First-principles data

monoclinic Mo₃Se₅Te₃Ti (space group #8) by r²SCAN+D3(BJ) → shortest distance from Mo to its first shell of neighbours 2.522 Å, longest distance from Mo to its first shell of neighbours 2.784 Å